Computed values

compound & functional & remark & log10 of the forward rate constant in s⁻¹ (200 °C) & log10 of the forward rate constant in s⁻¹ (300 °C) & log10 of the forward rate constant in s⁻¹ (400 °C) & log10 of the backward rate constant in s⁻¹ (300 °C, per site at unit coverages) \\
\hline
COOH* → CO$_2$* + H* on the Al-terminated RuAl(100) surface & harmonic transition-state theory on rev-vdW-DF2 & this method missed its lab check on barriers & 0.7 & 2.7 & 4.1 & -3.9 \\